{"formula": "monoclinic Ca3Zn4Ge2", "sg": "C2/m, No. 12", "xc": "r2SCAN", "nearest-neighbour spacing d(Zn–Zn) [Å]": 2.49, "nearest-neighbour Zn–Ge distance [Å]": 2.51, "nearest-neighbour Ca–Ge distance [Å]": 3.13, "nearest-neighbour Ca–Zn distance [Å]": 3.16}
{"formula": "hexagonal ZrAuZn", "sg": "P-62m, No. 189", "xc": "r2SCAN", "nearest-neighbour Au–Zn distance [Å]": 2.65, "nearest-neighbour Zr–Au distance [Å]": 2.86}
{"formula": "Ti3InN", "sg": "C2/m", "xc": "r2SCAN", "nearest-neighbour Ti–N distance [Å]": 2.06, "nearest-neighbour Ti–In distance [Å]": 2.87}
{"formula": "Fe6Ni5Pt", "sg": "Cmmm", "xc": "r2SCAN", "nearest-neighbour spacing d(Ni–Ni) [Å]": 2.48, "nearest-neighbour Fe–Ni distance [Å]": 2.49, "nearest-neighbour Ni–Pt distance [Å]": 2.58}